Calculated properties

bare rutile SnO2(110), ordered monolayer of the phosphonic acid C11H25O3P (R-PO(OH)2 → RPO3H* + H*, R = undecyl, H* on a surface anion), 3.11 molecules per nm², 2 per cell; r²SCAN+rVV10 on rev-vdW-DF2 geometries (remark: this kind of calculation missed its lab check; sensitive to the slab's thickness; such changes were mostly too negative; a proton has passed between the heads, so the equation gives their average form); WF shift vs. uncoated substrate (flat-band vacuum-level step) -1.38 eV
bare Pt(111), ordered monolayer of C6H6O (R-OH → RO* + ½ H2, R = phenyl), 3.75 molecules per nm², 1 per cell; BEEF-vdW on rev-vdW-DF2 geometries (remark: this kind of calculation missed its lab check; such changes were mostly too negative); work function difference (coated minus uncoated) -1.84 eV
TiO2 (anatase, (101) surface, no adsorbates), ordered monolayer of the sulfonic acid C10H5F17O3S (R-SO3H → RSO3* + H*, R = 1H,1H,2H,2H-perfluorodecyl, H* on a surface anion), grafting density 3.45 molecules/nm², 2 per simulation cell; optB88-vdW on rev-vdW-DF2 geometries (remark: this kind of calculation missed its lab check; such changes were mostly too negative); WF shift vs. uncoated substrate (flat-band vacuum-level step) 0.53 eV
clean AlN(10-10) surface, ordered monolayer of the phosphonic acid C6H2F5O3P (R-PO(OH)2 → RPO3H* + H*, R = pentafluorophenyl, H* on a surface anion), grafting density 4.32 molecules/nm², 2 per simulation cell; rev-vdW-DF2 (remark: this kind of calculation missed its lab check; such changes were mostly too negative; protons moved, so the layer isn't quite the equation's product; the molecules pull a cation off the surface, and may etch it); WF shift vs. uncoated substrate (flat-band vacuum-level step) 0.81 eV